ScCu4Zn8 (I4/mmm) was studied in r2SCAN, where its intraband plasma frequency equals 4.76 eV, its Fermi velocity vF (rms) equals 5.45 ×10⁵ m/s, its ρλ equals 12.7 ×10⁻¹⁶ Ω m², its ωp,min equals 4.70 eV, its max. plasma freq. equals 4.90 eV and its resistivity–mean free path product along the best axis equals 12.1 ×10⁻¹⁶ Ω m².

Within r2SCAN, Zr2Ti3Si4 (P21/c) is found to have an imaginary dielectric function ε2 (interband only) at 0.5 eV of 58, an imaginary dielectric function ε2 (interband only) at 0.75 eV of 32, an imaginary dielectric function ε2 (interband only) at 1 eV of 25, an imaginary dielectric function ε2 (interband only) at 1.25 eV of 22, an imaginary dielectric function ε2 (interband only) at 1.5 eV of 21 and an imaginary dielectric function ε2 (interband only) at 2 eV of 19.

Within r2SCAN, BaAuAl3 (I4mm) is found to have a DOS at EF with SOC of 0.44 per eV per atom.

Within r2SCAN, Sc3ZrCu8 (P3m1) is found to have a ρλ product along the least favorable axis of 17.6 ×10⁻¹⁶ Ω m².

alpha-tungsten(VI) chloride was studied in HSE06, where its theoretical minimum direct energy gap equals 2.59 eV, its theoretical band gap in the presence of spin-orbit coupling equals 2.50 eV and its theoretical minimum direct band gap with spin-orbit coupling equals 2.50 eV.

Sc2HfSi2 (P4/mbm) was studied in r2SCAN, where its Sc-3d N(EF) per eV per Sc atom equals 0.81, its Hf-5d N(EF) per eV per Hf atom equals 1.77 and its Si-3p N(EF) per eV per Si atom equals 0.27.

Zn2Sn2As3N (C2) was studied in r2SCAN, where its nitrogen electric field gradient (Vzz) equals -3.03 ×10²¹ V/m², its EFG asymmetry parameter η at the N site equals 0.92, its N quadrupolar coupling magnitude equals 1.50 MHz and its highest N NQR frequency equals 1.47 MHz.

Within r²SCAN+rVV10, CuS2O5 (C2/c) is found to have a valence-band hole effective mass at an angle of 3° to c of 1.1 m0, a mh* (∥ b) of 11 m0 and an effective hole mass along a direction tilted 3° from the normal to the b–c plane of 12 m0.